Calculated properties

In3P2As in P3m1 was studied in r2SCAN0, where its calculated direct band gap equals 1.889 eV.